## 4H-SiC, Te_C, 4H polytype, quasi-cubic (k) C site, neutral
HSE06 results
remark: from a small supercell, whose images affect the defect strongly
Te–Si interatomic distance (2 closest Si neighbours): 2.33 Å
radial force constant k_r between Te and each of its 2 nearest Si neighbours: 15.5 eV/Å²
interatomic distance r(Te–Si) to the 3rd closest Si atom: 2.35 Å
Te–Si stretching force constant for the 3rd nearest Si atom: 14.1 eV/Å²
distance between Te and its 4th closest Si neighbour: 2.48 Å
Te–Si stretching force constant for the 4th nearest Si atom: 7.4 eV/Å²

## SiOCN glass (H atomic fraction 11%, model stoichiometry Si₄₀O₄₀N₁₈C₁₀H₁₄), reaction Si-N + NH3 → Si-NH2 + H-N of one molecule with one Si-N bond, at one 1.73 Å bond picked as typical, with the attacked Si bonded to 2 O, 1 N and 1 C, and the leaving N to 3 Si at angles of 116° and 118° to the bond
transition-state theory on r²SCAN+rVV10 results
remark: not checked against measurements; the glass is a bond-switching model; the attacked bond doesn't fully break; a higher saddle may lie on the way; no tunnelling or back reaction
log10 of the frequency factor in s⁻¹ at 25 °C, zero-point term included: 11.7
decadic logarithm of the rate coefficient in s⁻¹ for a molecule in the site neighbouring the bond at 400 °C: -10.3
log10 per-bond rate (s⁻¹, equilibrated with 1 bar of gas, 400 °C): -11.8
log10 of the frequency factor in s⁻¹ at 400 °C, zero-point term included: 10.9
decadic logarithm of the rate coefficient in s⁻¹ for a molecule in the site neighbouring the bond at 900 °C: -1.5
log10 per-bond rate (s⁻¹, equilibrated with 1 bar of gas, 900 °C): -4.6

## gaseous SiCl2(NiPr2), name: dichloro(diisopropylamido)silicon
binary-encounter-Bethe (BEB) theory on Hartree-Fock orbitals with an ωB97M-V threshold results
remark: not checked against measurements
σ_max (total electron-impact ionization): 26.1 Å²
electron energy at the peak of the ionisation cross section: 74 eV

## a-SiO₂ (4.1 OH/nm²), reaction O-H* + MoCl5 → O-MoCl4* + HCl at a full inhibitor layer of benzotriazole (bound by benzotriazole + OH* → C6H4N3* + H2O; 2.1 per nm²), 1.45 nm² cell
r²SCAN+rVV10 results
remark: one patch of a glass that a learned potential made; the slab has a lower form
H–Cl distance between the reacting atoms in the transition state: 1.50 Å
Mo–O distance between the reacting atoms in the transition state: 2.04 Å
shortest reacting O–H distance at the TS (of 3): 1.06 Å
longest reacting O–H bond distance in the transition-state structure, of 3: 1.40 Å
Mo–Cl distance between the reacting atoms in the transition state: 2.56 Å

## gas-phase DEA channel Zn(SH)₂ + e⁻ → Zn(SH) + SH⁻
PBE0-D3(BJ)//ωB97X-D3(BJ) results
remark: not checked against measurements
thermodynamic threshold (T = 0 K): 1.33 eV

## reactant complex of the gas-phase oxidative addition IrCp(CO) + SiH2Cl2 → Ir(SiH2Cl)CpCl(CO), triplet
ωB97X-D3(BJ) results
S − ΣS(free reactants) at 298 K, 1 bar: -175.8 J/(mol K)
Ir···Cl separation in the additional bonding contact between the reactants: 2.86 Å
Mayer bond order for the additional inter-reactant Ir-Cl bond: 0.25
Hirshfeld partial charge summed over the first reactant's atoms: 0.31 e
net spin population (α − β) on the first reactant moiety: 1.43

## gaseous SnH2F2, name: difluorodihydridotin
ωB97X-D3(BJ) results
Sn–H distance (center to ligand): 1.686 Å
Sn–F distance (center to ligand): 1.911 Å
angle F-Sn-F: 103 deg
F–Sn–H angle: 107 deg
angle H-Sn-H: 123 deg

## addition channel of the gas-phase MoO₂Br₂ + HI reaction leading to MoO(OH)Br₂I
r²SCAN-D4//ωB97X-D3(BJ) results
remark: not checked against measurements; part of the path wasn't followed, so the barrier may be higher
enthalpy of activation at 298 K (singlet pathway, from separated reactants): 45.9 kJ/mol

## gas-phase dissociative electron attachment e⁻ + B(CH2SiMe3)Cl2 → BCl2⁻ + CH2SiMe3
r²SCAN-D4//ωB97X-D3(BJ) results
remark: not checked against measurements
thermodynamic threshold (T = 0 K): 3.21 eV

## amorphous-phase InGaZnO₄, O atom (bonded to 1 In, 1 Ga and 1 Zn; 3.49 Å from the defect) at interstitial H (charge -1; as a hydroxyl; nearest metals Ga at 2.5 Å, Zn at 2.7 Å, In at 3.0 Å, In at 3.2 Å and Zn at 3.6 Å)
r2SCAN results
remark: not checked against measurements; a learned potential made the glass; metals trap two of the electrons, and in HSE06 such forms are almost never as stable as charge +1; includes a lasting rearrangement of the glass; without the cell's charged background, about 0.2 eV higher per unit of positive charge; with the core hole its sign may differ
initial-state oxygen 1s core-electron binding energy minus its mean value in the film without defects: -0.02 eV
initial-state ΔBE(O 1s) vs. the same atom without the defect: -0.16 eV

## one extra Mg atom in organosilicate glass (SiCOH) with a 1:1 methyl:Si ratio, charge +2, mean over cells
r²SCAN+rVV10 on r²SCAN geometries results
remark: not checked against measurements; the glass is a bond-switching model
activation barrier for moving 10 Å from the ground-state site: 2.17 eV

## adsorbate-free Cu(110), etch step NF3(g) → F (on 2 Cu) + NF2 (on 2 Cu) (NF3 breaking its N-F bond), 1.08 nm² cell
RPBE//r²SCAN+rVV10 results
remark: not checked against measurements
forward activation barrier starting from the adsorbed reactant: 0.13 eV
transition-state energy relative to the separated reactants: 0.45 eV
energy barrier for the back reaction: 2.06 eV
overall barrier height, max(E_j − E_i) for state j after state i: 0.45 eV

## diamond cubic Si (space group Fd-3m), N on Si's site next to interstitial O, charge 0, spin 1/2, about C1 symmetry, nucleus: Si with 3 Si at 2.32 to 2.33 Å, with the most spin
HSE06 results
remark: the isotropic part lacks core polarization
eigenvalue of A(²⁹Si) closest to zero: -181 MHz
²⁹Si A-tensor principal component of second-largest magnitude: -181 MHz
²⁹Si principal hyperfine coupling constant of largest magnitude: -369 MHz

## bare C54-phase TiSi₂(001), full inhibitor layer of trimethoxy(propyl)silane (bound by Si(nPr)(OMe)3 → SiC5H13O2* + CH3O*), 1.57 nm² cell, 1.3 molecules per nm²
rev-vdW-DF2//r²SCAN+rVV10 results
remark: r2SCAN+rVV10 missed its lab check on layers' densities and losses; sensitive to the site; the slab has a lower form
mean ΔE_rxn per molecule: -2.64 eV
re-adsorption reaction energy of the least strongly bound molecule: -2.65 eV

## gas-phase dissociative ionization e⁻ + IrCp(CO)(SMe2) → IrCp(SMe2)⁺ + CO + 2 e⁻
r²SCAN-D4//ωB97X-D3(BJ) results
remark: not checked against measurements
thermodynamic threshold (T = 0 K): 9.08 eV

## CH₂ on N-terminated ε-TaN(101̄1)
optB88-vdW//rev-vdW-DF2 results
remark: the same calculation in rev-vdW-DF2 missed its lab check
formation energy ΔE_f with respect to gaseous CH₄ and H₂: 0.00 eV